First-principles data

NiAlP (F-43m); DFT-LDA; density of states within about 0.2 eV of the Fermi energy 0.187 states/eV per atom; mean carrier speed at the Fermi energy 5.084 10⁵ m/s